According to SCAN, intermetallic PtAl$_{5}$ (space group P$\bar{3}$m1) has a computed band gap of 0.0 eV. According to GW (G0W0 from r2SCAN), MgGa$_{2}$SiN$_{4}$ (space group I$\bar{4}$2m) ((001)-plane biaxial strain: -3%) has a computed band gap of 4.8 eV. At the DFT-r2SCAN level, CuVO3 (space group Cmcm) shows a frequency of the lowest Γ-point optical mode (negative values denote imaginary frequencies) of -101.3 cm-1. At the DD-r2SCANH level, InAl$_{5}$GaP$_{4}$Sb$_{3}$ (space group Cm) shows a computed band gap of 1.1 eV. According to SevenNet-l3i5+D3(BJ) (machine-learned potential), NbOClBr$_{2}$ (space group C2) (remark: without LO-TO splitting) has a highest phonon wavenumber at q = 0 (without LO–TO splitting) of 668 cm-1. At the DFT-PBEsol level, MgCdPt2O6 (space group R3) (on the lattice of MgZnPt2O6) (remark: doubtful) shows an average ε$_{∞}$ of 10.28 and a directionally averaged long-wavelength refractive index of 3.206. At the mBEEF level, ordered Mg$_{0.5}$Zn$_{1.5}$Pd (space group P6/mmm) shows a V/N of 16 Å³ per atom. At the DFT-r2SCAN level, intermetallic Ca$_{2}$NiPtGa (space group Imm2) shows a V/N of 20 Å³ per atom. At the PET-OMAD-S (machine-learned potential) level, gold silver silicide (Au$_{5}$AgSi) (space group P4/mmm) shows a V/N of 17 Å³ per atom. At the PET-MAD-S 1.6+D3(BJ) (machine-learned potential) level, aluminum monotelluride (space group C2/m) shows a highest zone-center phonon frequency of the computed cell of 438.1 cm-1. At the DFT-PBEsol level, intermetallic PtPd$_{2}$Li (space group P4/mmm) shows an electron-phonon resistivity at 300 K of 11 uOhm cm. At the SevenNet-l3i5 (machine-learned potential) level, yttrium indium sulfide (YInS$_{2}$) (space group R$\bar{3}$m) shows an E$_{f}$ of -1.4 eV/atom.